Simulation summary

elemental silicon (space group #227), interstitial Ge at the 90° Shockley partial, Burgers vector 1/6⟨112⟩, line along ⟨110⟩, glide plane (111), core structure: glide set, with the double-period reconstruction, one defect per 15.4 Å of line by r²SCAN → nearest-neighbor distance of Ge at the dislocation core, charge state 0 2.40 Å, q_Löwdin(Ge) at the dislocation core, defect charge q = 0 -0.07 e, distance of the lowest-energy site from the dislocation core centre, charge state 0 2.8 Å, excess Voronoi cell volume in the defect-free core at its preferred segregation site (charge state 0) 3.5 %